Simulation summary

compound; symmetry; method; remark; hole eff. mass (directional harmonic avg.) [m_e]
CuGeO3; C2/m; r²SCAN; "not the ground state; doubtful"; 2.155